First-principles data

At the r2SCAN+rVV10 level, the 180° domain wall on (21-30) in wurtzite GaN (an IDB* with a kink every 2½ cells, whose step moves those kinks) (remark: this method missed its lab check) shows an expansion across the wall of 5 pm.
At the r2SCAN+rVV10 level, the (112̄0)-plane 180° domain wall of wz-ZnS (armchair IDB, ε11 = ε22 = +2% (3 = polar axis)) (remark: this method missed its lab check) shows an expansion across the wall of 9 pm.
At the r2SCAN+rVV10 level, the (213̄0)-plane 180° domain wall of wz-MgTe (IDB* with kinks 2.5 u.c. apart, migration step = shift of the existing kinks, -3% biaxial strain ⊥ c) (remark: this method missed its lab check) shows an expansion across the wall of 10 pm.
According to r2SCAN+rVV10, the (213̄0)-plane 180° domain wall of wz-ZnO (IDB*, kink density 1 per 2.5 cells, wall displacement via kink migration) (remark: this method missed its lab check) has an expansion across the wall of 8 pm.